* Mo$_{5}$W$_{5}$Nb$_{2}$ (C2/m, #12), neutral vacant Nb site (Va$_{Nb}$), 36-atom cell: r²SCAN mean outward shift of the defect site's first shell of neighbours -0.035 Å, largest shift of a host atom 0.040 Å
* MgY2SiO6 (R-3), neutral Si vacancy, 40-atom cell: r²SCAN mean outward shift of the defect site's first shell of neighbours 0.134 Å, largest shift of a host atom 0.460 Å
* Ga$_{2}$In$_{5}$P$_{6}$As (P1, #1), neutral vacant Ga site (Va$_{Ga}$) (next to 2 As and 2 P), 28-atom cell: r²SCAN mean outward shift of the defect site's first shell of neighbours -0.341 Å, largest shift of a host atom 1.240 Å
* W$_{3}$NbS$_{3}$Se$_{5}$ (Cm, #8), neutral vacant Se site (Va$_{Se}$) (site 5 of 5), 24-atom cell: r2SCAN+D3(BJ) mean outward shift of the defect site's first shell of neighbours -0.151 Å, largest shift of a host atom 0.254 Å
* Pd$_{5}$CoAs (P4/mmm, #123), neutral vacant As site (Va$_{As}$), 28-atom cell: GGA-PBEsol mean outward shift of the defect site's first shell of neighbours -0.078 Å, largest shift of a host atom 0.114 Å
* Nb$_{4}$TaC$_{5}$ (R-3m, #166), neutral vacant Nb site (Va$_{Nb}$) (site 1 of 2), 40-atom cell: r²SCAN mean outward shift of the defect site's first shell of neighbours 0.042 Å, largest shift of a host atom 0.108 Å
* Sn$_{2}$AsTe (P-3m1, #164), neutral Sn antisite on the As site (Sn$_{As}$) (site 1 of 2), 36-atom cell: r²SCAN mean outward shift of the defect site's first shell of neighbours 0.126 Å, largest shift of a host atom 0.128 Å
* LaFe4Cu3O12 (Im-3), neutral Cu-on-Fe antisite, 40-atom cell: r²SCAN (remark: doubtful) mean outward shift of the defect site's first shell of neighbours 0.068 Å, largest shift of a host atom 0.076 Å